Simulation summary

## gaseous Rh(PMe3)⁻, singlet, anion of: (trimethylphosphine)rhodium
PBE0-D3(BJ)//ωB97X-D3(BJ) results
remark: more diffuse functions might bind the anion more; the ion is at best metastable
ΔE_elec(triplet − singlet): 0.20 eV

## gaseous LaMe, name: methyllanthanum
ωB97M-V//ωB97X-D3(BJ) results
ΔE_elec(triplet − singlet): 0.30 eV

## gaseous Mg(thd)⁻, singlet, anion of: (2,2,6,6-tetramethyl-3,5-heptanedionato)magnesium
r²SCAN-D4//ωB97X-D3(BJ) results
ΔE_elec(triplet − singlet): 0.13 eV

## gaseous HfClBr2⁻, singlet, anion of: dibromochlorohafnium
r²SCAN-D4//ωB97X-D3(BJ) results
ΔE_elec(triplet − singlet): 0.16 eV

## gaseous In(NMe2)2⁺, singlet, cation of: bis(dimethylamido)indium
PBE0-D3(BJ)//ωB97X-D3(BJ) results
remark: a ground state's spin is unsure
ΔE_elec(triplet − singlet): 0.04 eV

## gaseous Hf(NH2)⁺, singlet, cation of: amidohafnium
PBE0-D3(BJ)//ωB97X-D3(BJ) results
ΔE_elec(triplet − singlet): 0.27 eV

## gaseous TaF2(NH2), name: amidodifluorotantalum
PBE0-D3(BJ)//ωB97X-D3(BJ) results
ΔE_elec(triplet − singlet): 0.13 eV

## gaseous La(NH2)2⁻, singlet, anion of: diamidolanthanum
r²SCAN-D4//ωB97X-D3(BJ) results
ΔE_elec(triplet − singlet): 0.22 eV

## gaseous MoCl2(CO)3, name: tricarbonyldichloromolybdenum
r²SCAN-D4//ωB97X-D3(BJ) results
remark: a ground state's spin is unsure
ΔE_elec(triplet − singlet): 0.12 eV

## gaseous Ru(allyl)(CO)⁺, singlet, cation of: (allyl)(carbonyl)ruthenium
B2GP-PLYP-D3(BJ)//ωB97X-D3(BJ) results
ΔE_elec(triplet − singlet): 0.52 eV

## gaseous ScH, name: scandium monohydride
PBE0-D3(BJ)//ωB97X-D3(BJ) results
remark: a ground state's spin is unsure
ΔE_elec(triplet − singlet): -0.02 eV

## gaseous Nb(NtBu)F2⁻, singlet, anion of: (tert-butylimido)difluoroniobium
r²SCAN-D4//ωB97X-D3(BJ) results
ΔE_elec(triplet − singlet): 0.15 eV

## gaseous RhCl2(NH2), name: amidodichlororhodium
PBE0-D3(BJ)//ωB97X-D3(BJ) results
remark: a ground state's spin is unsure
ΔE_elec(triplet − singlet): 0.02 eV

## gaseous Rh(PF3)2⁺, singlet, cation of: bis(trifluorophosphine)rhodium
r²SCAN-D4//ωB97X-D3(BJ) results
ΔE_elec(triplet − singlet): 0.62 eV

## gaseous AsClBr⁻, singlet, anion of: bromochloroarsenic
r²SCAN-D4//ωB97X-D3(BJ) results
remark: a ground state's spin is unsure
ΔE_elec(triplet − singlet): -0.08 eV